First-principles data

formula & space group & system & theory & result & expt. \\
\hline
Mg$_{2}$CuAlSe$_{4}$ & I$\bar{4}$2m & biaxial ε$_{∥}$ = -1.5%, (100) plane & r2SCAN & volume 23.6 Å³ per atom & - \\
InAl$_{3}$As$_{3}$P & Pm & - & PBEsol & volume 23.4 Å³ per atom & - \\
rhombohedral Al4C3 & R-3m & +1% biaxial strain in the (10-10) plane & DD-r2SCANH & computed band gap 2.28 eV & unstrained Al4C3 (R-3m): band gap 3.0 eV (approximate value) \\
Cu$_{2}$SiS$_{3}$ & Imm2 & - & HSEsol & lowest optical phonon at the zone centre (negative if imaginary) 74.42 cm⁻¹ & - \\
YMn2Sn2 & Fmmm & - & PBEsol & density of states within about 0.4 eV of the Fermi level 0.736 states/eV per atom; spin polarisation near the Fermi level -15.19 %; highest zone-centre vibration of the computed cell 251.9 cm⁻¹; largest spin moment on one atom 2.478 μB & - \\
Zr$_{2}$Sn$_{2}$PtS$_{10}$ & P$\bar{3}$m1 & - & r2SCAN+D3(BJ) & lowest optical phonon at the zone centre (negative if imaginary) 15.58 cm⁻¹ & - \\
YLuAt$_{6}$ & Amm2 & - & rev-vdW-DF2 & mean electron effective mass 0.60 electron masses & - \\
CuInSn & R-3m & - & PBEsol+D3(BJ) & density of states within about 0.2 eV of the Fermi level 0.385 states/eV per atom & - \\